Q: What does DFT (r2SCAN) give for a neutral hydrogen-site vacancy in Ca₅Sn₃H in Fmmm, No. 69 (36-atom supercell)?
A: The N(E) within ~0.4 eV of EF is 0.444 states/eV per atom.

Q: What does DFT (r2SCAN) give for the (100) Ba₂MgAs₂ surface in Cmc2₁, No. 36 (thickness t = 4.5 Å)?
A: The E_vac − E_VBM is 2.51 eV.